Calculated properties

MACE-MPA-0 (machine-learned potential) gives Nb2CrRu [P4/mmm, #123] (remark: without LO-TO splitting) a highest optical phonon frequency at Γ of 268 cm-1.